Task: estimate the the study of adsorption in HSE06 (starting from r2SCAN+rVV10's structures) result for the (001) surface of Mg3ZnSb2N6 [P21].
Answer: adsorption energy of O by HSE06 2.25 eV, adsorption energy of S by HSE06 0.05 eV and adsorption energy of O less that of S by HSE06 2.20 eV

Q: What does the study of adsorption in HSE06 (starting from r2SCAN+rVV10's structures) give for a (1112)-oriented Cd₇Sb₂Te₄ surface [P4₂/nmc]?
A: The adsorption energy of O by HSE06 is 1.33 eV, the adsorption energy of S by HSE06 is -0.12 eV and the adsorption energy of O less that of S by HSE06 is 1.46 eV.